Calculated properties

crystal & symmetry & system & functional & result \\
\hline
Mg2CaCl6 & C2/m & sheet, 2 layers & r²SCAN+D3(BJ) & avg. NN distance rNN 2.517 Å; vertical height h between the lowest and highest atoms 8.710 Å; average interlayer distance d 5.854 Å \\
HfVSe4 & P2/m & sheet, 2-layer slab & PBE+D3(BJ) & avg. NN distance rNN 2.550 Å; vertical height h between the lowest and highest atoms 9.229 Å; average interlayer distance d 5.982 Å \\
3R-WS2 & - & sheet, 3-layer slab & PBE+D3(BJ) & avg. NN distance rNN 2.409 Å; vertical height h between the lowest and highest atoms 15.28 Å; average interlayer distance d 6.063 Å \\
Ba2CaB2O6 & C2/m & (100) surface, 4.2 Å film & DFT (PBEsol) & avg. NN distance rNN 1.703 Å; film thickness (nucleus to nucleus) 3.916 Å; shortest nearest-neighbor distance 1.369 Å \\
(110) B2 RuAl surface & - & film 10.6 angstroms in thickness & DFT (PBE) & avg. NN distance rNN 2.589 Å; film thickness (nucleus to nucleus) 8.457 Å; shortest nearest-neighbor distance 2.583 Å \\
orthorhombic PdS2 & - & sheet, 4-layer slab & rev-vdW-DF2 & avg. NN distance rNN 2.190 Å; vertical height h between the lowest and highest atoms 12.52 Å; average interlayer distance d 3.739 Å \\
(110) Ti2VC2N surface & I4mm & film 4.2 angstroms in thickness & DFT (PBEsol) & avg. NN distance rNN 2.022 Å; film thickness (nucleus to nucleus) 2.219 Å; shortest nearest-neighbor distance 1.973 Å \\
(100) In2AlN3 surface & Cmc21 & film 10.3 angstroms in thickness & DFT (PBE) & avg. NN distance rNN 1.980 Å; film thickness (nucleus to nucleus) 8.352 Å; shortest nearest-neighbor distance 1.889 Å \\